Calculated properties

Re (P63/mmc, hexagonal), freestanding 1.05-nm-diameter nanowire oriented along the [10-10] direction, 28 atoms per unit cell; r2SCAN (remark: this method missed its lab check on elements' work functions; magnetic here, unlike the bulk, perhaps spuriously); workfunction ϕ 4.50 eV
free-standing (100) slab of polar orthorhombic (Pca21) ZrO2 with 6 cation layers, polar axis: c, in-plane lattice: relaxed, reference area: as cut, adsorbates: none; one-shot HSE06 on r2SCAN+rVV10 orbitals and geometries (remark: not checked against measurements; the film left that phase as it relaxed, and what it became depends on the search); slab energy in excess of the bulk crystal divided by the total area of both surfaces 0.802 J/m2; E − E(bulk monoclinic P21/c) 277.0 meV per cation
the transition state for diffusion of O into the Ru(10-10) surface, the most weakly bound atom of an adsorbed layer of 4.3 O atoms/nm² (3 per cell), with the others left on the surface, between its most stable site on the surface and that up to 2.15 Å deep; rev-vdW-DF2 (remark: the saddle leads to a state with another adatom moved); vertical position of O above the clean surface's outermost atoms -0.55 Å; d_min(O–Ru) 1.98 Å; shortest distance from this oxygen atom to another oxygen atom of the layer 2.47 Å; AIM atomic charge q_O -0.89 e
bare Cu(110), ordered monolayer of the thiol C4H10S (R-SH → RS* + ½ H2, R = butyl), 4.46 molecules per nm², 2 per cell; optB88-vdW on rev-vdW-DF2 geometries (remark: not checked against measurements; noisy by about 0.05 eV); work function of the bare surface 4.74 eV